Calculated properties

At the rev-vdW-DF2 level, Ti(N(CH3)2)Cl2 on Si/Ti-terminated Ti5Si3(0001) (remark: the program warned about an electronic state) shows an intra-adsorbate Ti–Cl bond length of 2.43 Å.